First-principles data

(100) tetragonal RhPt2Zn surface (I4/mmm), 7.7-Å-thick slab | WC (remark: doubtful: it includes the strain energy of another functional's geometry) | surface energy 2.3 J m-2
wurtzite InN (P63mc), Bi substituting for In, 1 in 18 | r2SCAN | substitution energy E_sub 2.3 eV
Hf2TiSe6, neutral Hf_Ti center in a sheet, calculated in a cell of 36 atoms | HSE06 | theoretical maximum bandgap in the neighbourhood of the Fermi energy 0.985 eV | theoretical electronic gap between occupied and empty levels 0.985 eV
Mn3Co (P63/mmc), (0001) surface, 5.8 Å film | PBEsol (remark: doubtful) | theoretical E_gap 0.0 eV
RuRh2Ga3 (P4/mmm), (101) surface, 8.5 Å film | MS1 | work function Φ 4.2 eV
URhIn (P-62m) | HISS | density of electronic states g(E) within roughly 0.2 eV on either side of the Fermi level 0.552 states/eV per atom | spin polarisation of the electronic states near the Fermi level 3.39 % | maximum local spin moment 2.051 μ_B
monoclinic Y4Hf2As5P (Cm) | BEEF-vdW | E_form -1.4 eV atom⁻¹
Pb2SSe (P4/nmm), (110) surface, 12.3 Å film | r2SCAN+SOC | surface energy 0.1 J m-2
monoclinic La4SiAs2Se (P2/m), P_Si center, 25% P substitution | PBEsol (remark: doubtful: the average over energy may be far from the value at the Fermi level itself, and can even change the other way) | density of electronic states g(E) within roughly 0.4 eV on either side of the Fermi level 0.286 states/eV per atom
(001) monoclinic Pt2AuAg8 surface (C2/m), 6.1-Å-thick slab | HSEsol | work function Φ 4.5 eV
Sr6AgMg (Fmmm) | r2SCAN | density of electronic states g(E) within roughly 0.4 eV on either side of the Fermi level 1.000 states/eV per atom
NbTi2SiC4 (P3m1), (11-20) surface, 8.1 Å film | HSE06 | work function Φ 3.4 eV